Calculated properties

anatase TiO<sub>2</sub> supercell of 16 formula units with 1 Er substituting for Ti and 1 F for O, lowest arrangement found, stress-free, space group Pm, the ideal anatase cell's axes a ≤ b, single domain at 0 K and fixed strain
functional: GGA-PBEsol
remark: the same calculation in r2SCAN+rVV10 missed its lab check; functionals disagree on whether it's polar; seems to include a switch that may be irreversible; the cell is polar, so this may be a frozen ferroelectric's response
large-signal permittivity along b over ±1 MV/cm: 93.7
P<sub>ind</sub> along b (E = 1 MV/cm, stiffer sense): 5.81 μC/cm2
energy-storage density W at E = 1 MV/cm (E ∥ b, stiffer polarity): 2.84 J/cm³
induced polarisation along the b axis at 1 MV/cm (softer polarity): 10.61 μC/cm2
b-axis energy storage density (ESD) at 1 MV/cm in the softer sense: 3.05 J/cm³

rutile TiO<sub>2</sub> supercell (16 formula units) with 1 Pb substituting for Ti and 2 F for O, lowest arrangement found, stress-free, space group C2, the ideal rutile cell's axes a ≤ b, single domain at 0 K and fixed strain
functional: DFT-LDA
remark: the same calculation in r2SCAN+rVV10 missed its lab check; the rutile cell can't hold a distortion that may lower it; the gap is narrow, which makes responses unsure; undoped rutile TiO2 comes out much too soft
large-signal ε<sub>r</sub> (E ∥ c, ±1 MV/cm): 171
induced polarization ΔP<sub>c</sub> (E ∥ c, 1 MV/cm): 15.02 μC/cm2
W<sub>st</sub> (1 MV/cm, E ∥ c): 6.82 J/cm³

rutile TiO<sub>2</sub> supercell (16 formula units) with 1 Zn substituting for Ti and 2 F for O, lowest arrangement found, stress-free, space group C2/m, the ideal rutile cell's axes a ≤ b, single domain at 0 K and fixed strain
functional: DFT-LDA
remark: the same calculation in r2SCAN+rVV10 missed its lab check; functionals disagree on whether it's polar; undoped rutile TiO2 comes out much too soft
large-signal ε<sub>r</sub> (E ∥ c, ±1 MV/cm): 205
induced polarization ΔP<sub>c</sub> (E ∥ c, 1 MV/cm): 18.10 μC/cm2
W<sub>st</sub> (1 MV/cm, E ∥ c): 7.68 J/cm³

perovskite (CaTiO<sub>3</sub>)_8 cell with 1 O missing and In occupying 2 of the Ti positions, lowest arrangement found, stress-free, space group P1, pseudocubic axes a ≤ b ≤ c, single domain at 0 K and fixed strain
functional: DFT-LDA
remark: the same calculation in r2SCAN+rVV10 missed its lab check; the cell is polar, so this may be a frozen ferroelectric's response; r2SCAN+rVV10 overestimates undoped CaTiO3's permittivity
ΔD/(ε<sub>0</sub> ΔE) along a between E = ±1 MV/cm: 67.0
P(1 MV/cm) − P(0) along a in the stiffer sense: 4.68 μC/cm2
energy storage density at 1 MV/cm along the a axis, in the stiffer sense: 2.18 J/cm³
ΔP<sub>a</sub> at E = 1 MV/cm (softer polarity): 7.01 μC/cm2
stored energy density ∫E dP from 0 to 1 MV/cm along a, in the softer sense: 3.62 J/cm³

rutile-structured TiO<sub>2</sub> with Ti-site co-substitution of 2 Ga and 1 W per 16-f.u. supercell, lowest arrangement found, stress-free, space group Fmm2, the ideal rutile cell's axes a ≤ b, single domain at 0 K and fixed strain
functional: r2SCAN+rVV10 with PBEsol's Born charges and ε∞
remark: this method missed its lab check; the cell is polar, so this may be a frozen ferroelectric's response; undoped rutile TiO2 comes out much too soft
large-signal permittivity along b over ±1 MV/cm: 163
induced polarisation along the b axis at 1 MV/cm: 14.38 μC/cm2
energy-storage density W at E = 1 MV/cm (E ∥ b): 6.26 J/cm³

perovskite SrZrO3 with 1 Al for Zr and 1 F for O in 8 formula units, lowest arrangement found, stress-free, space group P1, pseudocubic axes a ≤ b ≤ c, single domain at 0 K and fixed strain
functional: GGA-PBEsol
remark: not checked against measurements; the cell is polar, so this may be a frozen ferroelectric's response
large-signal ε<sub>r</sub> (E ∥ c, ±1 MV/cm): 39.7
electric polarisation induced by a 1 MV/cm field in the less polarisable sense of the c axis: 3.42 μC/cm2
W<sub>st</sub> at 1 MV/cm (along c, stiffer sense): 1.70 J/cm³
induced dipole moment per unit volume at 1 MV/cm along +c or −c, whichever is dielectrically softer: 3.43 μC/cm2
stored energy density at 1 MV/cm along c (softer field polarity): 1.71 J/cm³

perovskite SrTiO3 with 1 Ba for Sr and 1 Hf for Ti in 8 formula units, one quasi-random cell, stress-free, space group R3, pseudocubic axes a ≤ b ≤ c, single domain at 0 K and fixed strain
functional: r2SCAN+rVV10 with PBEsol's Born charges and ε∞
remark: this method missed its lab check; seems to include a switch that may be irreversible; the cell is polar, so this may be a frozen ferroelectric's response; omits the quantum motion that keeps real SrTiO3 non-polar
large-signal ε<sub>r</sub> (E ∥ c, ±1 MV/cm): 224
electric polarisation induced by a 1 MV/cm field in the less polarisable sense of the c axis: 6.35 μC/cm2
W<sub>st</sub> at 1 MV/cm (along c, stiffer sense): 2.88 J/cm³
induced dipole moment per unit volume at 1 MV/cm along +c or −c, whichever is dielectrically softer: 33.05 μC/cm2
stored energy density at 1 MV/cm along c (softer field polarity): 6.23 J/cm³

perovskite SrHfO<sub>3</sub>:Sn (2 Sn_Hf per 8 f.u.), one quasi-random cell, stress-free, space group P21/m, pseudocubic axes a ≤ b ≤ c, single domain at 0 K and fixed strain
functional: r2SCAN+rVV10 with PBEsol's Born charges and ε∞
remark: not checked against measurements
ΔD/(ε<sub>0</sub> ΔE) along a between E = ±1 MV/cm: 24.6
a-axis polarisation induced by a field of 1 MV/cm: 2.09 μC/cm2
volumetric energy density on charging to 1 MV cm⁻¹ along a: 1.04 J/cm³

perovskite BaTiO3 with 1 Ga for Ti and 1 interstitial H in 8 formula units, lowest arrangement found, stress-free, space group P1, pseudocubic axes a ≤ b ≤ c, single domain at 0 K and fixed strain
functional: r2SCAN+rVV10 with PBEsol's Born charges and ε∞
remark: this method missed its lab check; the cell is polar, so this may be a frozen ferroelectric's response
ΔD/(ε<sub>0</sub> ΔE) along a between E = ±1 MV/cm: 156
P(1 MV/cm) − P(0) along a in the stiffer sense: 13.46 μC/cm2
energy storage density at 1 MV/cm along the a axis, in the stiffer sense: 4.29 J/cm³
ΔP<sub>a</sub> at E = 1 MV/cm (softer polarity): 14.06 μC/cm2
stored energy density ∫E dP from 0 to 1 MV/cm along a, in the softer sense: 5.49 J/cm³

rs-MgO (16-f.u. supercell, 1 Mg replaced with Cd), stress-free, space group Im-3m, pseudocubic axes a ≤ b ≤ c, single domain at 0 K and fixed strain
functional: DFT-LDA
remark: not checked against measurements; r2SCAN+rVV10 misses the rise in permittivity seen in real (Be,Mg)O films
large-signal ε<sub>r</sub> (E ∥ c, ±1 MV/cm): 10.5
induced polarization ΔP<sub>c</sub> (E ∥ c, 1 MV/cm): 0.84 μC/cm2
W<sub>st</sub> (1 MV/cm, E ∥ c): 0.42 J/cm³